Calculated properties

ZrI2Cl (Amm2) | HSE06+D3(BJ) (remark: doubtful) | theoretical widest band gap in the vicinity of the Fermi level 0.901 eV
CaAl3Ge (P1), substitutional As on the Ge site, doped with 11.1% arsenic | PBEsol | density of states within about 0.4 eV of the Fermi energy 0.416 states/eV per atom
CaAlB3O7 (Cmme), neutral Al vacancy, 48-atom cell | BEEF-vdW | total spin moment ms of the cell 3.001 Bohr magnetons | maximum spin magnetic moment on a single atom 0.618 Bohr magnetons
Y2CoZn (P4/mmm), (110)-oriented surface, 9.6 Å thick film | PBEsol | density of states within about 0.2 eV of the Fermi energy 0.838 states/eV per atom | maximum spin magnetic moment on a single atom 0.000 Bohr magnetons